Simulation summary

Within PBEsol on HSE06 geometries, C_O-Y_Zr in baddeleyite (zirconium(IV) oxide) (charge +2, spin 1/2, on the O site with 3 Zr at a mean 2.09 Å, about C1 symmetry, nucleus: Zr with 6 O at 2.07 to 2.24 Å and 1 C at 2.31 Å, 2.31 Å from the atom with the most spin) is found to have a ⁹¹Zr nuclear quadrupole coupling constant (NQCC) of 35.6 MHz and a ∫(ρ↑ − ρ↓) dV over the atom's Voronoi cell of 0.119 electrons.